Computed values

We ran PBEsol on the V_Ta× defect in TaWMo [I4mm] (27-atom supercell) and found that its density of states N(E) averaged over approximately E_F ± 0.4 eV is 0.639 states/eV per atom.